At the M11-L level, I substituting for S in 2H-TaS2 in P63/mmc (1 in 16) (remark: doubtful: the cells may differ in a second way, such as a distortion that only some of them made, so their differences needn't come from the stated change) shows a D(E) averaged from about 0.4 eV below to about 0.4 eV above E_F of 0.504 states/eV per atom. According to OFR2, Nb2Cr3C2 in C2/m has a computed E_gap of 0.0 eV. According to PET-OMat-S (machine-learned potential), Ti11PbAu4 in Cc (middle pair) has a pair interaction energy (negative = attractive) of 0.162 eV. As measured, bulk AgI (wurtzite, P63mc) has a band gap of 2.8 eV (300 K). At the rVV10 level, a two-dimensional crystal of 4H-silver iodide in #186 (3L) shows a computed minimum direct energy gap of 1.382 eV. At the r²SCAN level, La4YCu5(110) surface in #123 (d_slab = 10.0 Å) shows an E_surf of 0.8 J m-2. According to N12, CoCu7 in #123 has a D(E) averaged from about 0.4 eV below to about 0.4 eV above E_F of 0.641 states/eV per atom, a spin polarization ratio near the Fermi energy of -49.94 % and a largest atomic spin magnetic moment of 1.055 Bohr magnetons. At the PBEsol level, Pt5Sn in C2/m shows a computed E_gap of 0.0 eV. At the r²SCAN level, Pb at the Si position in monoclinic Pt3Si (1 in every 8 substituted) shows a D(E) averaged from about 0.4 eV below to about 0.4 eV above E_F of 0.322 states/eV per atom. According to PBE0, Ga at the Mn position (8-fold site) in La3Mn2Sb3O14 in #166 (1 in every 4 substituted) has a computed E_LUMO − E_HOMO of 1.216 eV, a net spin magnetisation per cell of 16 Bohr magnetons and a largest atomic spin magnetic moment of 4.450 Bohr magnetons. At the HSE12 level, CaInAs(110) surface in #129 (d_slab = 11.7 Å) shows a WF of 4.3 eV. According to r²SCAN, IrRhNi2(100) surface in #119 (d_slab = 7.2 Å) has a D(E) averaged from about 0.2 eV below to about 0.2 eV above E_F of 1.538 states/eV per atom. At the PET-OMat-S+D3(BJ) (machine-learned potential) level, Ge at the Ga position (site 4 of 7) in Ga7AlP2Sb6 in #8 (1 in every 21 substituted) shows an energy of substitution of 0.9 eV.